DFT results

[MACE-MPA-0 (machine-learned potential)] Hg2 Pb1 Se5 Zn2 (space group I-4m2, tetragonal): volume = 29 Å³ per atom
[DFT-PBEsol] Ag1 Cu1 Mg1 Sn1 Te4 (space group I-4, tetragonal), under uniaxial strain of -1% in the [001] direction (remark: doubtful: the gap is so narrow that the bands may be crossed or inverted): calculated smallest direct gap = 0.022 eV
[DD-r²SCANH+SOC] RbKPo (space group I-4m2): calculated band gap = 2.6 eV
[RS-DDH] Ca1 H4 K1 Rb1 (space group I4mm, tetragonal): calculated smallest direct gap = 6.017 eV
[DFT-r2SCAN] Cd1 Sc1 Zn1 Zr1 (space group I4/mmm, tetragonal): density = 6.493 g/cm³, mean distance to the nearest neighbour = 2.948 Å, lattice constant a = 4.747 Å, lattice constant c = 14.25 Å, mean distance from the Sc site to its 14 nearest neighbours = 3.149 Å
[DFT-PBEsol] Al1 Cu1 Pt1 Rh1 (space group Pmmm, orthorhombic): energy of formation = -0.6 eV per atom
[DFT-r2SCAN] Cd1 F6 He2 Ti1 (space group Fm-3m, cubic): volume = 14 Å³ per atom
[DFT-PBEsol] Au1 B1 Cu1 Ga1 O4 (space group I-4, tetragonal): volume = 10 Å³ per atom
[r²SCAN+rVV10] C1 Mo2 N2 Ti1 (space group P3m1, trigonal): volume = 10 Å³ per atom
[DFT-PBEsol] Ge13 Sn1 (space group I-4m2, tetragonal): elastic constant C33 = 107.3 GPa, elastic constant C44 = 52.84 GPa, Poisson's ratio (Hill average) = 0.227, Vickers hardness (empirical estimate) = 6.497 GPa, longitudinal speed of sound in a polycrystal = 4.781 km/s, transverse speed of sound in a polycrystal = 2.841 km/s
[PBEsol+DMFT] SrCo2Ga2 (space group I4/mmm): largest lasting moment of a d shell in the paramagnet = 0.164 μB, largest instantaneous moment of a d shell = 1.412 μB, mass enhancement of the quasiparticles = 1.333
[DFT (LDA)] C1 Si6 Sn1 (space group P3m1, trigonal): energy of formation = 0.4 eV per atom
[rVV10] ZrMoS4 (space group Cm): lowest optical phonon at the zone centre (negative if imaginary) = 102.1 cm⁻¹
[DFT-r2SCAN] Ir4 La2 Nb3 Ta1 (space group C222, orthorhombic): energy of formation = -0.6 eV per atom
[GW (G0W0@r²SCAN)] Cd2 Pb2 Se3 Te1 (space group Pm, monoclinic): calculated band gap = 1.3 eV
[DFT-r2SCAN] La1 Sc1 Si1 (space group I4/mmm, tetragonal) (remark: without LO-TO splitting): top optical phonon = 261 cm⁻¹
[DFT-r2SCAN] Cu1 Sn4 (space group Ccce, orthorhombic), uniaxially strained by +2% along [010], zero transverse strain: density of states within about 0.2 eV of the Fermi level = 0.417 states/eV per atom, uniaxial stress, positive in tension = 1.482 GPa
[PET-OMat-S (machine-learned potential)] Cu6S2Se (space group I4/mmm) (remark: without LO-TO splitting): top optical phonon = 250 cm⁻¹
[DFT-PBEsol] PtAlSn (space group F-43m): density of states within about 0.2 eV of the Fermi level = 0.354 states/eV per atom, mean Fermi velocity = 9.572 10⁵ m/s, shear modulus (Hill average) = 36.01 GPa, Young's modulus (Hill average) = 98.63 GPa, elastic constant C11 = 169.0 GPa, elastic constant C12 = 104.2 GPa
[GFN1-xTB (tight binding)] C1 N4 Si2 (space group Aea2, orthorhombic), under uniaxial strain of -2.4% in the [100] direction: lowest optical phonon at the zone centre (negative if imaginary) = 116.1 cm⁻¹
[r²SCAN+rVV10] S5 Se1 Sn3 (space group R3, rhombohedral): mean electron mass = 0.41 electron masses
[DFT-HSE06] Be3 Hg1 Se3 Te1 (space group P3m1, trigonal) (remark: without LO-TO splitting): top optical phonon = 555 cm⁻¹
[r²SCAN+rVV10] 3R-niobium(IV) selenide: density of states within about 0.2 eV of the Fermi level = 0.920 states/eV per atom, mean Fermi velocity = 2.336 10⁵ m/s
[DFT-HSE06] Ba1 Ga1 Ir1 Ni1 (space group R3m, rhombohedral): calculated band gap = 0.0 eV